CsCd(NO₂)₃ (R3) | DFT-r2SCAN | electron effective mass in the ab plane 19 m0 | m_e* along c 24 m0
K₂Cu₃Zn(PO₄)₃F (P2₁/m) | DFT-r2SCAN | electron effective mass along b 33 m0
K₄SnSe₄ (Pnma) | r2SCAN+rVV10 | m_e* along c 0.40 m0 | electron effective mass along a 0.41 m0 | electron effective mass along b 0.41 m0
TlCr₅S₈ (C2/m) | DFT-r2SCAN | electron effective mass along b 1.6 m0 | conduction-band effective mass at 18° from [101] 2.8 m0 | conduction-band effective mass at 21° from [101̄] 19 m0
CaAcCr2O8 (I-4m2) | r2SCAN+U | m_e* along c 1.6 m0
Pb₂CuNpO₆ (C2/m) | DFT-r2SCAN | m_e* along c 2.8 m0 | electron effective mass along b 3.2 m0
TlCu2MoCl8 (P-1) | r2SCAN+U+rVV10 | CB effective mass m_e* at 23° from the a* direction 9.2 m0 | conduction-band effective mass at 5° from [111] 13 m0 | conduction-band effective mass at 24° from [011̄] 20 m0
Cs₂Pb₂BrCl₅ (Amm2) | r2SCAN+rVV10 | electron effective mass along a 0.13 m0 | electron effective mass along b 0.89 m0 | m_e* along c 1.1 m0
ZrSe₂ (I4/m) | r2SCAN+rVV10 | electron effective mass in the ab plane 4.7 m0 | m_e* along c 0.26 m0
K₂PdC₂ (P3̄m1) | DFT-r2SCAN | electron effective mass in the ab plane 0.75 m0 | m_e* along c 0.22 m0
BaCeNiS₃ (Cmcm) | DFT-r2SCAN | electron effective mass along a 9.2 m0 | m_e* along c 18 m0
InBr (Cmcm) | r2SCAN+rVV10 | m_e* along c 0.15 m0 | electron effective mass along a 0.30 m0 | electron effective mass along b 0.39 m0
Li₄ZnTeO₆ (C2) | DFT-r2SCAN | conduction-band effective mass at 8° from [101] 0.53 m0 | electron effective mass along b 0.58 m0 | conduction-band effective mass at 8° from [101̄] 0.67 m0
Ra₂AcNbO₆ (C2/m) | DFT-r2SCAN | electron effective mass along b 0.56 m0 | effective electron mass at 8° to the c direction 0.61 m0 | CB effective mass m_e* at 8° from the a* direction 2.6 m0
(NH₄)₂Cd₃(SO₄)₃(OH)₂·2H₂O (Cmc2₁) | r2SCAN+rVV10 | m_e* along c 0.50 m0 | electron effective mass along b 0.52 m0 | electron effective mass along a 0.65 m0
CsRb₂AsF₆ (P2₁/c) | DFT-r2SCAN | electron effective mass along b 1.7 m0 | effective electron mass at 8° to the a direction 2.0 m0 | electron effective mass at 8° from c* 7.2 m0